Computed values

According to r2SCAN+rVV10//rev-vdW-DF2, the reaction Ta((CH3)3CN)(N(CH3)2)3* → Ta(CH3C(CH2)(CH3)N)(N(CH3)2)3* + H* on N-terminated ε-TaN(10-11) (remark: this method puts whole depositions too far uphill) has a reaction energy (each species adsorbed separately) of -0.82 eV.
According to r2SCAN+rVV10, the reaction La-O + HCl → La-Cl + H-O of one molecule with one La-O bond in a-LaAlO₃ (one reaction site selected for a low transition state, bond length 2.5 Å, 6 O on the attacked La, 1 Al and 3 La on the leaving O, angles to that bond at O of 91°, 111° and 141°) (remark: this method missed its lab check on reaction energies; a learned potential made the glass; other bonds change too; the search is unsure in glasses with a metal; the molecule falls apart with no barrier) has a reaction energy (from the free gas and the empty glass, negative if favourable) of -1.11 eV.
At the r2SCAN+rVV10//rev-vdW-DF2 level, the reaction CCHC* → CHC* + C* on Rh(111) precovered with 6.0 N per nm² (1.01 nm² cell) (remark: not checked against measurements; the layer has a lower arrangement that the search missed; the slab's lower magnetic state isn't used) shows a reaction energy (each species adsorbed separately) of 0.65 eV.
At the optB88-vdW//rev-vdW-DF2 level, the reaction Hf(NH2)CpCl2* → HfCpCl2* + NH2* on Hf/N-terminated HfN(100) (remark: this method puts whole depositions too far uphill) shows a reaction energy (each species adsorbed separately) of 0.66 eV.
According to optB88-vdW//rev-vdW-DF2, the reaction CH3CH2OH* → CH2CH2OH* + H* on Ru(0001) precovered with 1.3 hfac per nm² (1.59 nm² cell, hfac: hexafluoroacetylacetonate) (remark: not checked against measurements) has a reaction energy (each species adsorbed separately) of 0.02 eV.
According to rev-vdW-DF2, the cleavage of AlH₂I* into AlHI* and H* on the Al/Cu-terminated (101) surface of θ-phase CuAl₂ (remark: this method puts whole depositions too far uphill) has a reaction energy (each species adsorbed separately) of -0.15 eV.
According to rev-vdW-DF2, the elementary step CH₃C(C)NCCHN* → CH₃C(C)NC* + HCN* over the Al/Co termination of CoAl(110) after deposition of 14.3 Al atoms per nm² (A = 0.91 nm²) (remark: not checked against measurements; an adsorbed state may be short-lived) has a reaction energy (each species adsorbed separately) of 0.72 eV.
According to r2SCAN+rVV10//rev-vdW-DF2, *CoH(PF₃)₄ → *Co(PF₃)₄ + *H over Co(0001) (remark: this method puts whole depositions too far uphill) has a reaction energy (each species adsorbed separately) of -1.08 eV.
According to r2SCAN+rVV10, the reaction Nb-O + CH3OH → Nb-OCH3 + H-O of one molecule with one Nb-O bond in a-Nb₂O₅ (a single typical 1.83 Å bond between the attacked Nb (bound to 5 O) and the leaving O (bound to 2 Nb, bond angle 136°)) (remark: this method missed its lab check on reaction energies; a learned potential made the glass; other bonds change too; the search is unsure in glasses with a metal; the attacked bond doesn't fully break; includes a lasting rearrangement of the glass; the search may have missed a lower form) has a reaction energy (from the free gas and the empty glass, negative if favourable) of -0.20 eV.
At the r2SCAN+rVV10//rev-vdW-DF2 level, formation of cyclo[CCCH₂CH₂CCCHCH]* and H* from cyclo[CCCH₂CH₂CCCH₂CH]* on the Ir(100) facet (remark: not checked against measurements) shows a reaction energy (each species adsorbed separately) of -0.26 eV.
At the r2SCAN+rVV10 level, the etch step *RuF4 + *F → RuF5(g) (the Ru is an adatom, and takes F from the terrace) on RuAl(110) surface carrying 9.0 F atoms per nm² on its terrace (cell area 1.00 nm²) (remark: not checked against measurements; other bonds change too; r2SCAN+rVV10's magnetism here may be an artefact; the initial surface has a lower form; the open-shell product is less sure) shows a reaction energy (to the separated products) of 5.26 eV.
At the rev-vdW-DF2 level, the reaction cyclo[CCCHCHCH]* → CHCHCHCC* on Al-terminated Ni2Al3(10-11) (remark: not checked against measurements) shows a reaction energy (each species adsorbed separately) of 0.57 eV.
At the r2SCAN+rVV10//rev-vdW-DF2 level, the elementary step CH₂CHC* + O* → CHCHC* + OH* on Pt(111) (remark: not checked against measurements) shows a reaction energy (each species adsorbed separately) of 0.38 eV.
According to rev-vdW-DF2, the splitting of surface-bound HCHO into surface-bound CH₂ and O on the molybdenum (110) surface already carrying 2.3 cyclopentadienyl ligands per square nanometer (A = 1.75 nm²) (remark: not checked against measurements) has a reaction energy (each species adsorbed separately) of -1.62 eV.
According to PBE0-D3(BJ) on r2SCAN+rVV10 geometries, the reaction Si-Si + H2 → Si-H + H-Si of one molecule with one Si-Si bond in SiN:H (Si-rich, amorphous, H content 13 at.%, model Si₅₂N₅₆H₁₆) (at one 2.26 Å bond selected for low transition-state energy, attacked Si coordinated by 3 N and 1 Si, leaving Si by 3 N and 1 Si, its other bonds at 96°, 109° and 122° to the breaking bond) (remark: the same calculation in r2SCAN+rVV10 missed its lab check on reaction energies; the glass is a bond-switching model) has a reaction energy (from the free gas and the empty glass, negative if favourable) of -0.19 eV.
According to rev-vdW-DF2, the reaction Al(CH3CH(CH2)CH3)2(hfac)* → Al(CH3CH(CH2)CH3)2* + hfac* on Al/Cu-terminated η2-CuAl(001) (axes b < c < a) (hfac: hexafluoroacetylacetonate) (remark: this method puts whole depositions too far uphill) has a reaction energy (each species adsorbed separately) of 0.71 eV.